DFT results

With hybrid DFT (HSE06), we obtain for SrLi6Zn4 [P-6m2] a formation energy from the elements of -0.09 eV per atom.
With DFT (LDA), we obtain for C2N4O4Se3 [C2/c] (remark: doubtful: it includes the strain energy of another functional's geometry) a formation energy from the elements of 0.11 eV per atom.